## Sb$_3$AlN$_3$P (P3m1, #156)
MACE-MPA-0 (machine-learned potential) results
remark: doubtful: it relaxed to a cell whose proportions differ from the given one's by over 8%
elastic tensor component C$_{44}$: 3.37 GPa
Poisson's ratio (Hill): 0.336